rhombohedral MgZn4O5 [R3m]
functional: MACE-MPA-0 (machine-learned potential)
lowest optical phonon at the zone centre (negative if imaginary): 59.01 cm⁻¹

monoclinic In7GaNSb7 [Cm]
functional: PET-OMat-S (machine-learned potential)
lowest optical phonon at the zone centre (negative if imaginary): 22.12 cm⁻¹

tetragonal HfCrFe2 [P4/mmm], -3.6% uniaxial strain along [001], other dimensions held
functional: PET-MAD-S 1.6 (machine-learned potential)
lowest optical phonon at the zone centre (negative if imaginary): 96.10 cm⁻¹

trigonal In2GaAs2Sb [P-3m1]
functional: PBE
lowest optical phonon at the zone centre (negative if imaginary): 48.81 cm⁻¹

trigonal Ce2ZrS6 [P-3m1]
functional: SevenNet-0 (machine-learned potential)
lowest optical phonon at the zone centre (negative if imaginary): 57.33 cm⁻¹

monoclinic RbNaH2O2 [Pm], -3% uniaxial strain along [001], other dimensions held
functional: PBEsol
lowest optical phonon at the zone centre (negative if imaginary): -225.7 cm⁻¹
mean electronic relative permittivity: 2.368

cubic Sc3AlN4 [P-43m], +1.5% uniaxial strain along [110]
functional: r2SCAN
lowest optical phonon at the zone centre (negative if imaginary): 226.0 cm⁻¹

chalcopyrite zinc tin arsenide, at 3 GPa
functional: revPBE
lowest optical phonon at the zone centre (negative if imaginary): 47.71 cm⁻¹